According to DFT-HSE06, Ag2 Au2 Ba1 Mg6 (Amm2, No. 38) (remark: doubtful: it includes the strain energy of another functional's geometry) has a ΔH_mix relative to BaMg6Ag4 (P-6m2) and BaMg6Au4 (P-6m2) of -12.73 meV/atom.
At the DFT (LDA) level, Ag1 Au3 Ba1 Mg6 (Amm2, No. 38) (remark: doubtful: it includes the strain energy of another functional's geometry) shows a ΔH_mix relative to BaMg6Ag4 (P-6m2) and BaMg6Au4 (P-6m2) of -4.989 meV/atom.